Computed values

With rev-vdW-DF2, we obtain for SiHCl* on Si-terminated NiSi2(111) a d_min(Si_ads-Si_surf) of 2.42 Å, a minimum bond length from adsorbed-species silicon to surface nickel of 2.82 Å, a r(Si–H) within the adsorbate of 1.50 Å and a r(Si–Cl) within the adsorbate of 2.11 Å.
Calculations on SiI3 adsorbed on Si-terminated ZrSi2(021) (axes c < a < b) with rev-vdW-DF2 (remark: some starts fell apart, so it may be short-lived) yield a d_min(Si_ads-Si_surf) of 2.31 Å, a minimum bond length from adsorbed-species iodine to surface zirconium of 3.27 Å and a largest I-Si bond length inside the adsorbate of 2.56 Å.
With rev-vdW-DF2, we obtain for surface-bound SiI on silicon-terminated C54-TiSi2(111) a d_min(Si_ads-Si_surf) of 2.37 Å, a minimum bond length from adsorbed-species silicon to surface titanium of 2.57 Å and a r(Si–I) within the adsorbate of 2.48 Å.
With rev-vdW-DF2, we obtain for SiHCl adsorbed on the Si-terminated (112) surface of tetragonal MoSi2 a d_min(Si_ads-Si_surf) of 2.28 Å, a minimum bond length from adsorbed-species silicon to surface molybdenum of 2.56 Å, a r(Si–H) within the adsorbate of 1.50 Å and a r(Si–Cl) within the adsorbate of 2.10 Å.
Calculations on SiCl2SiCl3 on Ni/Si-terminated NiSi(111) with rev-vdW-DF2 yield a d_min(Si_ads-Si_surf) of 2.35 Å, a largest Cl-Si bond length inside the adsorbate of 2.08 Å and a silicon–silicon bond length in the adsorbate of 2.36 Å.
Calculations on SiClI* on Si-terminated TaSi2(10-12) with rev-vdW-DF2 (remark: some starts fell apart, so it may be short-lived) yield a d_min(Si_ads-Si_surf) of 2.41 Å, a minimum bond length from adsorbed-species silicon to surface tantalum of 2.52 Å, a minimum bond length from adsorbed-species iodine to surface tantalum of 3.02 Å, a r(Cl–Si) within the adsorbate of 2.08 Å and a r(Si–I) within the adsorbate of 2.65 Å.
With rev-vdW-DF2, we obtain for SiClI3* on Si-terminated Mo3Si(110) (remark: some starts fell apart, so it may be short-lived) a d_min(Si_ads-Si_surf) of 2.49 Å, a minimum bond length from adsorbed-species iodine to surface molybdenum of 2.85 Å, a r(Cl–Si) within the adsorbate of 2.11 Å and a largest Si-I bond length inside the adsorbate of 2.76 Å.
Calculations on the CH(Si)CHCHCHCH ring adsorbed on the silicon-terminated (210) face of TiSi (axes ordered b < c < a) with rev-vdW-DF2 yield a d_min(Si_ads-Si_surf) of 2.46 Å, a minimum bond length from adsorbed-species silicon to surface titanium of 2.47 Å, a minimum bond length from adsorbed-species carbon to surface titanium of 2.63 Å, a r(Si–C) within the adsorbate of 1.99 Å and a longest C-C bond length in the adsorbate of 1.48 Å.
Calculations on SiF adsorbed on the Si-terminated (112) surface of tetragonal WSi2 with rev-vdW-DF2 (remark: the surface itself rearranges) yield a d_min(Si_ads-Si_surf) of 2.36 Å, a minimum bond length from adsorbed-species silicon to surface tungsten of 2.62 Å and a r(F–Si) within the adsorbate of 1.62 Å.
With rev-vdW-DF2, we obtain for SiClF2 on the silicon-terminated PtSi(011) surface, Miller index referred to axes b < a < c a d_min(Si_ads-Si_surf) of 2.33 Å, a r(F–Si) within the adsorbate of 1.60 Å and a r(Si–Cl) within the adsorbate of 2.05 Å.